1. Ag2Zn2In2TeSe5 [P1]: r2SCAN lowest q = 0 optical phonon frequency ν$_{opt}$ (minus sign if imaginary) 32.31 cm⁻¹
2. Ca$_2$Si$_3$ [Immm]: HISS average volume per atom 20.7 Å³/atom
3. GaNi$_4$Nb [C2/m], +2% biaxial strain in the (010) plane, other dimensions held: r2SCAN average DOS within approximately ±0.2 eV of the Fermi level 0.705 states/eV per atom, E$_{strain}$ 12.09 meV atom⁻¹, average of the two in-plane principal stresses (tension taken as positive) 7.484 GPa
4. Zn$_5$HgMg$_2$S$_8$ [P3m1]: PET-OMat-S+D3(BJ) (machine-learned potential) Hill shear modulus 24.84 GPa, VRH Young's modulus 66.44 GPa, elastic constant C$_{11}$ 102.3 GPa, elastic constant C$_{12}$ 52.71 GPa, elastic constant C$_{13}$ 44.35 GPa, elastic constant C$_{33}$ 126.4 GPa
5. Ni$_5$Mn [Cmmm]: OFR2 (remark: doubtful: it includes the strain energy of another functional's geometry) formation energy per atom -0.09 eV per atom
6. TiBr$_2$ [R3m]: rVV10 (remark: without LO-TO splitting) highest phonon wavenumber at q = 0 (without LO–TO splitting) 306 cm⁻¹
7. SnZrS$_2$Se$_2$ [Pm]: LDA (remark: doubtful: it includes the strain energy of another functional's geometry) formation energy per atom -0.90 eV per atom
8. TaPt5 [C2/m], +3% biaxial strain in the (001) plane, other dimensions held: EAM (force field) (remark: without LO-TO splitting) highest phonon wavenumber at q = 0 (without LO–TO splitting) 141 cm⁻¹
9. Ga$_2$Na$_2$S$_3$Se [P3m1], at 3 GPa: HSE06+D3(BJ) lowest q = 0 optical phonon frequency ν$_{opt}$ (minus sign if imaginary) -31.56 cm⁻¹
10. ZnCu$_2$Pd$_2$ [I4/mmm], on the lattice of Pd2Au2Zn: r2SCAN lowest q = 0 optical phonon frequency ν$_{opt}$ (minus sign if imaginary) 60.45 cm⁻¹
11. ZnZrSc [P4/nmm]: PBEsol elastic constant C$_{33}$ 107.2 GPa, elastic constant C$_{44}$ 66.63 GPa, Drude ħω_p (rms average over x, y and z) 3.088 eV, unscreened plasma energy in the basal plane 3.430 eV, c-axis Drude plasma frequency 2.251 eV, (ρλ)_avg over directions 16.32 10⁻¹⁶ Ω m²
12. Cd$_5$SeTe$_4$ [I-4m2]: Stillinger-Weber (force field) Hill shear modulus 21.51 GPa, VRH Young's modulus 55.60 GPa, elastic constant C$_{11}$ 75.19 GPa, elastic constant C$_{12}$ 25.02 GPa, elastic constant C$_{13}$ 33.39 GPa, elastic constant C$_{33}$ 67.29 GPa